DFT results

TiNbAuAl (space group Pmmm, No. 47) | r2SCAN | n(Ti 3d) per atom summed over filled states: 2.8 | band center ε_3d − E<sub>F</sub> of occupied Ti states: -1.62 eV | n(Nb 4d) per atom summed over filled states: 4.6 | band center ε_4d − E<sub>F</sub> of occupied Nb states: -1.84 eV | n(Au 5d) per atom summed over filled states: 9.5 | band center ε_5d − E<sub>F</sub> of occupied Au states: -5.50 eV
CdB<sub>2</sub>O<sub>2</sub>(OH)<sub>4</sub> (space group C2/c, No. 15) | r2SCAN | n(Cd 4d) per atom summed over filled states: 10 | occupied Cd 4d band centre relative to the VBM: -5.79 eV | n(H 1s) per atom summed over filled states: 0.4 | occupied H 1s band centre relative to the VBM: -6.24 eV | n(B 2p) per atom summed over filled states: 1.1 | occupied B 2p band centre relative to the VBM: -5.52 eV
LiTaTeO<sub>6</sub> (space group R3, No. 146) | r2SCAN | n(Ta 5d) per atom summed over filled states: 2.3 | occupied Ta 5d band centre relative to the VBM: -3.65 eV | n(Te 5s) per atom summed over filled states: 0.6 | occupied Te 5s band centre relative to the VBM: -9.50 eV | n(Te 5p) per atom summed over filled states: 1.2 | occupied Te 5p band centre relative to the VBM: -5.63 eV
Ag2CrH2F8 (space group C2/m) | r2SCAN+U | n(F 2p) per atom summed over filled states: 5.6 | band center ε_2p − E<sub>F</sub> of occupied F states: -4.00 eV
Li2LaAtO6 (space group R-3) | r2SCAN | n(O 2p) per atom summed over filled states: 5.0 | occupied O 2p band centre relative to the VBM: -1.53 eV
C<sub>21</sub>H<sub>34</sub>O<sub>4</sub>SSi (space group P1, No. 1) | r2SCAN+rVV10 | n(O 2p) per atom summed over filled states: 4.8 | occupied O 2p band centre relative to the VBM: -3.13 eV | n(S 3p) per atom summed over filled states: 1.7 | occupied S 3p band centre relative to the VBM: -6.77 eV
KHgAs (space group P6<sub>3</sub>/mmc, No. 194) | r2SCAN+rVV10 | n(K 3p) per atom summed over filled states: 6.0 | band center ε_3p − E<sub>F</sub> of occupied K states: -14.59 eV | n(Hg 5d) per atom summed over filled states: 9.9 | band center ε_5d − E<sub>F</sub> of occupied Hg states: -7.58 eV | n(As 4s) per atom summed over filled states: 1.8 | band center ε_4s − E<sub>F</sub> of occupied As states: -10.63 eV
CsHg<sub>2</sub>InBr<sub>8</sub> (space group P-1, No. 2) | r2SCAN+rVV10 | n(In 5p) per atom summed over filled states: 1.5 | n(Br 4p) per atom summed over filled states: 5.5 | occupied Br 4p band centre relative to the VBM: -1.52 eV
Mg<sub>2</sub>FeRuGe<sub>2</sub> (space group Ibam, No. 72) | r2SCAN | n(Ge 4p) per atom summed over filled states: 3.6 | band center ε_4p − E<sub>F</sub> of occupied Ge states: -3.37 eV
La<sub>2</sub>Rh<sub>4</sub>Sn<sub>3</sub>Ge (space group P-4m2, No. 115) | r2SCAN | n(Ge 4p) per atom summed over filled states: 2.7 | band center ε_4p − E<sub>F</sub> of occupied Ge states: -3.06 eV
AgGaSiS<sub>4</sub> (space group I-4, No. 82) | r2SCAN | n(Ag 4d) per atom summed over filled states: 9.8 | occupied Ag 4d band centre relative to the VBM: -2.56 eV | n(Ga 4s) per atom summed over filled states: 1.0 | occupied Ga 4s band centre relative to the VBM: -7.84 eV | n(Ga 4p) per atom summed over filled states: 1.7 | n(Si 3p) per atom summed over filled states: 2.2
CsRbTlBr<sub>3</sub> (space group P2<sub>1</sub>/m, No. 11) | r2SCAN+rVV10 | n(Cs 5p) per atom summed over filled states: 6.0 | occupied Cs 5p band centre relative to the VBM: -6.93 eV | n(Rb 4p) per atom summed over filled states: 6.0 | occupied Rb 4p band centre relative to the VBM: -9.49 eV | n(Tl 6s) per atom summed over filled states: 1.9 | occupied Tl 6s band centre relative to the VBM: -3.52 eV
Na<sub>2</sub>MoO<sub>2</sub>F<sub>4</sub>·H<sub>2</sub>O (space group P2<sub>1</sub>2<sub>1</sub>2<sub>1</sub>, No. 19) | r2SCAN+rVV10 | n(F 2p) per atom summed over filled states: 5.6 | occupied F 2p band centre relative to the VBM: -2.58 eV
BaRh<sub>2</sub>Sn<sub>2</sub> (space group P2<sub>1</sub>/c, No. 14) | r2SCAN | n(Sn 5p) per atom summed over filled states: 2.8 | band center ε_5p − E<sub>F</sub> of occupied Sn states: -2.78 eV
Ca8Cu2Au (space group Cm) | r2SCAN | n(Cu 3d) per atom summed over filled states: 9.9 | band center ε_3d − E<sub>F</sub> of occupied Cu states: -2.93 eV | n(Au 5d) per atom summed over filled states: 9.8 | band center ε_5d − E<sub>F</sub> of occupied Au states: -4.88 eV
RbOCN (space group Ima2) | r2SCAN | n(N 2p) per atom summed over filled states: 3.9 | occupied N 2p band centre relative to the VBM: -1.50 eV
La<sub>2</sub>FeAl (space group Cm, No. 8) | r2SCAN | n(Al 3p) per atom summed over filled states: 2.1 | band center ε_3p − E<sub>F</sub> of occupied Al states: -2.02 eV
ScCo<sub>2</sub>GaC (space group Cmcm, No. 63) | r2SCAN | n(Ga 4p) per atom summed over filled states: 2.5 | band center ε_4p − E<sub>F</sub> of occupied Ga states: -3.15 eV | n(C 2p) per atom summed over filled states: 3.3 | band center ε_2p − E<sub>F</sub> of occupied C states: -4.31 eV
Ca<sub>2</sub>GaSn (space group P2<sub>1</sub>/m, No. 11) | r2SCAN | n(Ga 4s) per atom summed over filled states: 1.5 | band center ε_4s − E<sub>F</sub> of occupied Ga states: -5.78 eV | n(Ga 4p) per atom summed over filled states: 2.9 | band center ε_4p − E<sub>F</sub> of occupied Ga states: -1.59 eV | n(Sn 5s) per atom summed over filled states: 1.5 | band center ε_5s − E<sub>F</sub> of occupied Sn states: -7.17 eV
RbPu<sub>2</sub>Cl<sub>5</sub> (space group I4/mcm, No. 140) | r2SCAN+U | n(Rb 4p) per atom summed over filled states: 6.0 | occupied Rb 4p band centre relative to the VBM: -13.07 eV | n(Pu 6d) per atom summed over filled states: 1.1 | occupied Pu 6d band centre relative to the VBM: -5.89 eV | n(Pu 5f) per atom summed over filled states: 5.9 | occupied Pu 5f band centre relative to the VBM: -0.71 eV
CoRh<sub>4</sub>Zn<sub>2</sub>Sn (space group P4/mmm, No. 123) | r2SCAN | n(Sn 5s) per atom summed over filled states: 1.3 | band center ε_5s − E<sub>F</sub> of occupied Sn states: -8.74 eV | n(Sn 5p) per atom summed over filled states: 2.8 | band center ε_5p − E<sub>F</sub> of occupied Sn states: -4.52 eV
MgGa<sub>2</sub>Te<sub>3</sub>Se (space group P1, No. 1) | r2SCAN+rVV10 | n(Ga 4s) per atom summed over filled states: 1.1 | occupied Ga 4s band centre relative to the VBM: -6.78 eV | n(Ga 4p) per atom summed over filled states: 1.9 | n(Te 5s) per atom summed over filled states: 1.7 | occupied Te 5s band centre relative to the VBM: -10.56 eV | n(Te 5p) per atom summed over filled states: 4.5
Zr<sub>3</sub>AuZn<sub>8</sub> (space group R3m, No. 160) | r2SCAN | n(Zr 4d) per atom summed over filled states: 3.6 | band center ε_4d − E<sub>F</sub> of occupied Zr states: -1.93 eV | n(Au 5d) per atom summed over filled states: 9.7 | band center ε_5d − E<sub>F</sub> of occupied Au states: -5.16 eV | n(Zn 3d) per atom summed over filled states: 9.9 | band center ε_3d − E<sub>F</sub> of occupied Zn states: -7.75 eV
Zn<sub>3</sub>(AsO<sub>4</sub>)<sub>2</sub> (space group P2<sub>1</sub>/c, No. 14) | r2SCAN | n(O 2p) per atom summed over filled states: 5.1 | occupied O 2p band centre relative to the VBM: -2.78 eV